First-principles data

r²SCAN gives Ta$_{2}$NbCN$_{2}$ in #156 a unit-cell parameter a of 2.976 Å, a length of lattice vector c of 8.611 Å, a volumetric mass density of 12.44 g/cc, a mean nearest-neighbor separation of 2.219 Å and a minimum interatomic distance of 2.209 Å.
GGA-PBEsol predicts that Co$_{2}$CuAl$_{2}$ in #166 has an average DOS within approximately ±0.4 eV of the Fermi level of 0.994 states/eV per atom, a DOS spin polarization near E$_{F}$ of -39.36 % and a largest on-site spin moment of 0.926 μB.
GGA-PBEsol predicts that a Ca$_{\mathrm{Ba}}$ center in Ba$_{2}$IrO$_{4}$ in #139 (1/10 substitution) has a substitutional energy of 0.15 eV.
DFT-LDA gives an Al$_{\mathrm{In}}$ center (site 5 of 5) in ordered In$_{0.625}$Ga$_{0.375}$Te$_{0.125}$Se$_{0.875}$ in #156 (1/15 substitution) (remark: doubtful: it includes the strain energy of another functional's geometry) a substitutional energy of -0.54 eV.
HSE predicts that a (11$\bar{2}$0)-oriented surface of MoNiCu in #187 (t$_{film}$ = 10.2 Å) has an average DOS within approximately ±0.2 eV of the Fermi level of 0.701 states/eV per atom.
PET-OMat-S (machine-learned potential) predicts that a (110)-oriented surface of HfNb$_{2}$CN$_{2}$ in #107 (t$_{film}$ = 4.4 Å) has a γ$_{surf}$ of 1.20 J/m².
HSE predicts that a P$_{\mathrm{Te}}$ center in HfZrCTe in #186 (1/8 substitution) has a substitutional energy of -0.58 eV.
r²SCAN predicts that CaTi$_{2}$In$_{3}$Ga in #42 has an average DOS within approximately ±0.4 eV of the Fermi level of 0.760 states/eV per atom, a modulus of rigidity (Hill average) of 45.63 GPa, a modulus of elasticity (Hill average) of 114.5 GPa, an E$_{mix}$ (ref. CaTi$_{2}$Ga$_{4}$ and CaTi$_{2}$In$_{4}$, both I4/mmm) of 18.29 meV atom⁻¹, a Hill-averaged Poisson ratio of 0.255 and an aggregate compressional wave velocity V$_{P}$ of 4.726 km/s.